First-principles data

crystal, symmetry, system, functional, surface energy per unit area [J m-2]
AgCSO₃F₃ (silver(I) triflate), "R3̄, no. 148", "(112̄0) surface plane, terminated by a half layer of Ag₂C₂S₂ over F", r2SCAN+rVV10, 0.2
Sc3Pt2Au, P4/mmm, "(100) surface, ending in half a plane of Pt2Au over 3 Sc", DFT-r2SCAN, 1.6
NbRhSi, Pnma, "(210) surface, ending in Si over Nb", DFT-r2SCAN, 2.4
KNaGeO₃(110), "Pna2₁, no. 33", terminated by Na over KO, DFT-r2SCAN, 0.6
C15 ThMg₂(110), -, terminated by a half layer of Mg over ThMg, DFT-r2SCAN, 1.1
CaBe13, Fm-3c, "(111) surface, ending in half a plane of Ca over 3 Be", DFT-r2SCAN, 2.4
rubidium sodium titanium oxide Rb₃NaTiO₄, "P2₁/c, no. 14", "(100) surface plane, terminated by Rb over O", DFT-r2SCAN, 0.3
hafnium aluminum silicide Hf₄AlSi₄, "C2/m, no. 12", "(112̄) surface plane, terminated by a half layer of Al over Si", DFT-r2SCAN, 1.5
CdI2-type cobaltous bromide(101̄0), -, terminated by Br over Co, r2SCAN+U+rVV10, 0.3
magnesium tantalum oxide Mg₂Ta₂O₇, "P1̄, no. 2", "(001) surface plane, terminated by O over O and Ta", DFT-r2SCAN, 1.2
Ni2Ga3, P-3m1, "(01-11) surface, ending in Ga over Ni", DFT-r2SCAN, 1.4
SrCu(SeO₃)₂(100), "C2/c, no. 15", terminated by O over Se, DFT-r2SCAN, 0.2
intermetallic LaCuZn₂(010), "Cmcm, no. 63", terminated by La over 2 Zn, DFT-r2SCAN, 0.9
SrHf(BO3)2, R-3, "(01-12) surface, ending in O over B, O, O and SrHf", DFT-r2SCAN, 0.8
vanadium iron aluminum silicide VFe₄AlSi₂, "R3̄m, no. 166", "(112̄0) surface plane, terminated by VFe₄AlSi₂ over VFe₄AlSi₂", DFT-r2SCAN, 2.9
mercury cadmium sulfide HgCd₂S₃, "Cmc2₁, no. 36", "(010) surface plane, terminated by HgCd₂S₃ over HgCd₂S₃", r2SCAN+rVV10, 0.5
copper gold fluoride CuAuF₄, "P1̄, no. 2", "(001) surface plane, terminated by Au over F", DFT-r2SCAN, 0.3
ScRhGe, Pnma, "(001) surface, ending in Sc over Ge", DFT-r2SCAN, 1.9
copper gold fluoride CuAuF₅, "P1̄, no. 2", "(011) surface plane, terminated by F over F and CuAuF", DFT-r2SCAN, 0.3
C4H6ClCuN10, P2/c, "(100) surface, ending in H over N", r2SCAN+rVV10, 0.1
yttrium gallium nitride Y₃GaN, "Pm3̄m, no. 221", "(111) surface plane, terminated by a half layer of N over Y₃Ga", DFT-r2SCAN, 1.5
hexagonal antiperovskite Ba₃BiN(101̄1), -, terminated by a half layer of N over 2 Ba, r2SCAN+rVV10, 0.8
MnSnGeO₆(100), "P4₂nm, no. 102", terminated by 2 O over O, r2SCAN+U, 1.3
chalcopyrite CaGeN₂(100), -, terminated by N over a half layer of N and Ca₂Ge₂, DFT-r2SCAN, 1.9
Na₂H₄Te₂O₇(101), "P1̄, no. 2", terminated by TeO over O, DFT-r2SCAN, 0.3
barium indium iridium oxide Ba₄InIr₃O₁₂, "C2/m, no. 12", "(001) surface plane, terminated by a half layer of In over O", DFT-r2SCAN, 1.1
cadmium zinc selenide Cd₂ZnSe₃, "Imm2, no. 44", "(100) surface plane, terminated by Cd₂ZnSe₃ over Cd₂ZnSe₃", r2SCAN+rVV10, 0.5
intermetallic SmCu₄Ag(110), "F4̄3m, no. 216", terminated by a half layer of Cu over SmCu₂Ag, DFT-r2SCAN, 1.5
ScInGa2, P4/mmm, "(111) surface, ending in ScInGa2 over ScInGa2", DFT-r2SCAN, 0.7
SrAgBiSe3, P21/m, "(001) surface, ending in Se over BiSe", r2SCAN+rVV10, 0.5
Ag3SnSe2S2, C2, "(001) surface, ending in half a plane of Ag over Se", r2SCAN+rVV10, 0.5
beta′-MoO3, P21/c, "(001) surface, ending in half a plane of O over Mo2O3, O, O, Mo2O3 and 4 O", DFT-r2SCAN, 0.3